DFT results

rev-vdW-DF2 gives Ge2S3Se (P3m1) a volume of 20.6 Å³ per atom. DFT-PBEsol predicts that AlGePt<sub>6</sub> (P4/mmm) (at 1.5 GPa) has a volume of 14.7 Å³ per atom. PET-MAD-S 1.6 (machine-learned potential) gives KGeAsBr2 (P-6m2, No. 187) (under 1.5 GPa pressure) a volume of 29.9 Å³ per atom. PET-OMat-S (machine-learned potential) gives half-Heusler TaFeSb (F-43m) (-1% biaxial strain in the (001) plane) a volume of 17.3 Å³ per atom.